compound & symmetry & system & theory & result \\
\hline
Hf2O8PbSi & I-4m2, tetragonal & - & mBJ & electron band mass 0.85 m_0 \\
Al3CuLa & I4mm, tetragonal & at the lattice parameters of LaAuAl3 & RPBE & near-Fermi-level density of states (DOS, window half-width ≈ 0.2 eV) 0.302 states/eV per atom \\